Computed values

1. wurtzite aluminium nitride, native N interstitial adjacent to a native N interstitial, charge +1, spin 1/2, about C1 symmetry, nucleus: Al with 4 N at 1.85 to 1.88 Å, 2.91 Å from the atom with the most spin: HSE06 (remark: the isotropic part lacks core polarization) principal ²⁷Al hyperfine value (smallest in size) 14.2 MHz, principal ²⁷Al hyperfine value (middle in size) 15.4 MHz, principal ²⁷Al hyperfine value (largest in size) 21.3 MHz
2. alpha-Al2O3 (space group R-3c), N on O's site next to interstitial Cu, charge +1, spin 1/2, about C1 symmetry, nucleus: Al with 5 O at 1.83 to 2.12 Å and 1 N at 1.88 Å, 2.8 Å from the atom with the most spin: HSE06 (remark: the isotropic part lacks core polarization) principal ²⁷Al hyperfine value (smallest in size) -6.40 MHz, principal ²⁷Al hyperfine value (middle in size) -7.76 MHz, principal ²⁷Al hyperfine value (largest in size) -8.38 MHz